Calculated properties

Compound  Space group  Functional  Density of states N(E) averaged over approximately E_F ± 0.2 eV [states/eV per atom]
PtSSe  No. 187  TPSS  0.566
NbTa2Ge2Si4  No. 5  DFT (PBEsol)  0.366